Simulation summary

Q: What does PBE give for Lu2Hf2S3 (P-3m1, #164) (no spin)?
A: The shear modulus is 47 GPa and the Young's modulus is 122 GPa.